At the DFT-PBE level, rhombohedral Co3 Fe4 Ga1 (space group R3̄m, #166) shows a maximum local moment m_max of 2.73 μB, a μ_0M of 1.80 T, an abs((N_↑ − N_↓)/(N_↑ + N_↓)) at E_F of 27 % and a min(E_non-FM) − E_FM of 148 meV per magnetic atom.

At the DFT-r2SCAN level, RbCoH3 (space group Pm-3m) shows a maximum local moment m_max of 1.07 μB, a μ_0M of 0.22 T, an abs((N_↑ − N_↓)/(N_↑ + N_↓)) at E_F of 100 % and a min(E_non-FM) − E_FM of 146 meV per magnetic atom.

According to DFT-r2SCAN, orthorhombic Cr1 H2 K2 O1 (space group Immm, #71) has a maximum local moment m_max of 2.65 μB, a μ_0M of 0.00 T and a min(E_non-FM) − E_FM of -161.4 meV per magnetic atom.

At the DFT-r2SCAN level, orthorhombic Co5 P3 W1 (space group Amm2, #38) shows a maximum local moment m_max of 1.16 μB, a μ_0M of 0.42 T, an abs((N_↑ − N_↓)/(N_↑ + N_↓)) at E_F of 60 % and a min(E_non-FM) − E_FM of 4 meV per magnetic atom.